Calculated properties

compound  space group  method  calculated density [g/cc]  E$_{compound}$ − E$_{competing}$ phases [meV/atom]  cohesive energy [eV per atom]
Na$_{2}$CeO$_{3}$  C2/c  r2SCAN  4.55  -75  5.11